First-principles data

Within HSE06-D3//r²SCAN+rVV10, HCl on the (111) face of fluorinated bixbyite In2O3 with 3.4 bridging F/nm² (coverage 0.56 per nm², reacted: split into Cl (on In) and H (on O), 1 Cl-H bond opened) (remark: not checked against measurements; other products may be lower) is found to have an E_ads for reactive adsorption from the gas phase (negative if exothermic) of -1.76 eV.

Within LAK on r²SCAN geometries, silicon-doped R3m InGaZnO4 with a dopant concentration of 1.4×10²¹ cm⁻³ (11.1% of the zinc sites) (Ga and Zn on separate crystal planes, periodically arranged neutral dopants, cell fixed to the undoped r2SCAN one, spin-orbit interaction omitted) (remark: not checked against measurements) is found to have a Fermi-surface band velocity as a fraction of the undoped band's, corrected for folding by the dopant superlattice of 0.99, a Bloch spectral weight of the unfolded band at the Fermi level E_F of 95 %, a Si contribution to the band at the Fermi level of 0.5 % and a host band weight on the substitution site before doping (at the Fermi surface) of 1.2 %.

Within HSE06, a Si dangling bond (backed by two Si and one O) with added H near the interface of HfO2/nitrided SiO2 on Si(001) (depth 0.4 Å in the Si, upper (001) face against SiO2, interface 1) (remark: one site in one model; shallow levels aren't counted; a lower structure may be missing) is found to have a stable defect charge state q from VBM to CBM of Si of 0.00 e.

Within HISS, fluorine substituting for oxygen in amorphous indium zinc oxide with In:Zn = 1:3 (parent site O, CN = 4: Zn (2.02 Å), In (2.11, 2.11, 2.45 Å)) (remark: a learned potential made the glass; not checked against measurements; one site in one model) is found to have a reaction energy for filling the oxygen vacancy with ½F2 (charge state 0 → +1, Fermi level at the CBM, negative if favorable) of -4.87 eV and a reaction energy for filling the oxygen vacancy with ½F2 (charge state +2 → +1, Fermi level at the CBM, negative if favorable) of -4.43 eV.

Within HSE06 (relaxed in HSE06), oxygen interstitial defect in amorphous In-Ga-Zn oxide of metal composition In:Ga:Zn = 1:2:1 (at a site where it rests at charge 0 as a peroxide ion, with O bonded to Ga at 1.93 Å, Zn at 2.11 Å, and O bonded to Ga at 1.93 Å, In at 2.23 Å) (remark: a learned potential made the glass; not checked against measurements, and a related check on crystals missed; one site in one model) is found to have a (0/−1) charge transition level below the CBM of 1.04 eV, a (−1/−2) charge transition level below the CBM of 1.30 eV, a (0/−2) charge transition level above the VBM of 1.65 eV, a (0/−1) charge transition level above the VBM of 1.79 eV and a (−1/−2) charge transition level above the VBM of 1.52 eV.

Within HSE06-D3(BJ)//r²SCAN+rVV10, the reaction [C2H3O2]* + Hf(MeCp)2Me2 → Me* + [C2H3O2]Hf(MeCp)2Me* (Hf(MeCp)2Me2 = dimethylbis(methylcyclopentadienyl)hafnium) at a full inhibitor layer of acetic acid (bound by AcOH + OH* → C2H3O2* + H2O; 6.7 per nm²), less one molecule per cell, on amorphous HfO2 with 6.7 OH per nm² (1.19 nm² cell) (remark: not checked against measurements; one patch of a glass that a learned potential made) is found to have an apparent barrier (transition state vs. separated reactants) of 0.88 eV, a barrier height measured from the adsorbed state of 1.71 eV and a reaction energy to the adsorbed products, relative to the separated reactants of 0.48 eV.

Within CCSD(T)//ωB97X-D3(BJ), the gas-phase dissociative ionization e⁻ + CuCl(NH2) → CuCl + NH2⁺ + 2 e⁻ (remark: not checked against measurements) is found to have a thermodynamic threshold (T = 0 K) of 13.43 eV.

the gas-phase dissociative electron attachment e⁻ + CBrI3 → CBrI2⁻ + I was studied in PBE0-D3(BJ)//ωB97X-D3(BJ) (remark: not checked against measurements), where its thermodynamic threshold (T = 0 K) equals -0.75 eV.

Within r2SCAN, F trapped at a vacancy in Ta (tantalum) [Im-3m] (F adjacent to 5 Ta) (remark: rough, from a coarse k-mesh) is found to have a V_rel of -3.7 Å³.

The etch step (*N)SiF3 + H2O(g) → *NH + SiF3(OH)(g) (H2O breaking the last Si-N back bond; once the site has reacted with 2 HF; the site also has a dative bond to *NH2) on amorphous Si3N4 with 4.3 NH2 and 4.3 NH per nm² (at the Si that starts bonded to F at 1.61, F at 1.61, F at 1.63, N at 1.73 and N at 2.15 Å, whose 1.73 Å bond breaks, 1.16 nm² cell) was studied in HSE06-D3(BJ)//r²SCAN+rVV10 with a CCSD(T) cluster correction (remark: not checked against measurements; one patch of a glass that a learned potential made; one site of one small amorphous model; the surface is metastable, as it has a lower form), where its energy of adsorption before reaction (negative = favourable) equals -0.39 eV.

An oxygen vacancy defect neighboring an aluminum substitutional on zirconium in HfZrO4 (HZO) [Pc] (polar orthorhombic phase, Hf and Zr in alternate (001) planes, charge +2, spin 1/2, on the O site with 2 Hf and 2 Zr at a mean 2.19 Å, about C1 symmetry, nucleus: O with 2 Zr at 2.04 to 2.29 Å and 1 Hf at 2.07 Å, 2.61 Å from the atom with the most spin) was studied in r²SCAN on HSE06 geometries (remark: in a test radical the isotropic part was over 25% off the all-electron value), where its ¹⁷O A_iso equals -19.7 MHz and its b(¹⁷O) in A∥ = a + 2b equals -13.5 MHz.

the gas-phase dissociative ionization e⁻ + GeMeI3 → GeMeI2⁺ + I + 2 e⁻ was studied in r²SCAN-D4//ωB97X-D3(BJ) (remark: not checked against measurements), where its thermodynamic threshold (T = 0 K) equals 9.78 eV.

Within transition-state theory on HSE06-D3(BJ)//r²SCAN+rVV10, the ligand transfer F* + Hacac → acac* + HF, which hands acac to a top Zr atom (originally bonded to 6 F) on β-ZrF4 (100) surface (surface area of 1.54 nm² per cell) (remark: r2SCAN+rVV10 missed its lab check on barriers; the products lie above the transition state) is found to have a log10 of the first-order rate constant in s⁻¹ for reaction of the adsorbed reactant at 150 °C of 6.1, a log10 of the first-order rate constant in s⁻¹ for reaction of the adsorbed reactant at 250 °C of 7.4 and a log10 of the first-order rate constant in s⁻¹ for reaction of the adsorbed reactant at 350 °C of 8.3.

Within HSE06-D3(BJ)//r²SCAN+rVV10, the reaction Mg* + 2 F* + SiH4(g) → Mg vacancy + MgHF(g) + SiH3F(g) at a top Mg atom (originally bonded to 5 F) on (110) surface of MgF2 (surface area of 1.58 nm² per cell) (remark: r2SCAN+rVV10 missed its lab check on which materials etch) is found to have an overall reaction energy, normalised to the number of atoms removed of 6.46 eV.

Within ωB97X-D3(BJ), gaseous SiEt(NMe2) (name: (dimethylamido)(ethyl)silicon) is found to have a vibrational zero-point energy of 4.058 eV.

Within PBEsol ΔSCF on r²SCAN geometries, interstitial Li next to interstitial O in diamond cubic Si [Fd-3m] (charge +1, atom: Si with 1 O at 1.65 Å, 3 Si at 2.32 to 2.36 Å and 1 Li at 2.55 Å, 1.7 Å from the defect) (remark: such values missed their lab check; one k-point can split like atoms by about 0.3 eV; the frozen core may make Si's shifts 10 to 20% too large) is found to have a Si 2p binding energy shift with respect to the pristine bulk of 1.00 eV.

Within r²SCAN-D4//ωB97X-D3(BJ), the gas-phase dissociative ionization e⁻ + Sn(iPr)(NMe2) → Sn(iPr) + NMe2⁺ + 2 e⁻ (remark: not checked against measurements; a ground state's spin is unsure; the ion is taken intact, though it has a lower isomer) is found to have a thermodynamic threshold (T = 0 K) of 11.19 eV.

Within r²SCAN+rVV10//rev-vdW-DF2, the reaction AlHCl* → AlH* + Cl* on Ru(0001) (remark: this method puts whole depositions too far uphill) is found to have a reaction energy E_rxn, non-interacting separate adsorbates of 0.23 eV.

Within HSE06 on r²SCAN+rVV10 geometries, the SnS-type GeSe monolayer (under +4% biaxial strain, homogeneous polarization switching with fixed lattice constants) (remark: not checked against measurements; not at this method's own saddle) is found to have a polarization switching barrier of 451.40 meV per 4-atom cell.

Within ωB97M-V/SMD//B3LYP-D4, the aqueous reaction H3PO4 + [SiF3(OB(OH)3)]⁻ → SiF3(OP(O)(OH)2) + [B(OH)4]⁻ (1 molar in pure water, molecules treated as undissociated, explicit solvent omitted) (remark: checked against only a few measurements) is found to have a change in Gibbs energy on reaction at 25 °C of 52.0 kJ/mol and a reaction energy (electronic, no ZPE or thermal corrections) of 53.9 kJ/mol.

Within PBEsol on rescaled r²SCAN geometries, a free-standing 1.56 nm diameter [111] nanowire of IrAl [Pm-3m] (74 atoms per repeat, as Al37Ir37) (remark: not checked against measurements) is found to have a formation energy per atom relative to the parent bulk crystal at 0 K of 0.528 eV atom⁻¹ and a surface excess energy based on nominal area at 0 K of 2.47 J/m^2.

an isolated neutral Mg–Tl atom pair (in the lowest electronic state located) was studied in scalar-relativistic r²SCAN, where its energy spacing of the two most stable electronic configurations identified at an interatomic distance of 2.4 Å equals 0.91 eV, its energy spacing of the two most stable electronic configurations identified at an interatomic distance of 2.6 Å equals 0.68 eV and its energy spacing of the two most stable electronic configurations identified at an interatomic distance of 2.8 Å equals 0.46 eV.

the atomic N adsorbate on the Rh(100) slab (1.7 N atoms per nm², energetically preferred site) was studied in rev-vdW-DF2 (remark: this method missed its lab check on pure metals), where its energy change on dissociating gaseous NH3 into one N adatom and 3/2 H2(g) (negative if energy is released) equals 0.25 eV.

the gas-phase dissociation BH(OMe)2 → BH(OMe) + OCH3 was studied in PBE0-D3(BJ)//ωB97X-D3(BJ) (remark: not checked against measurements), where its BDE at 0 K equals 5.57 eV.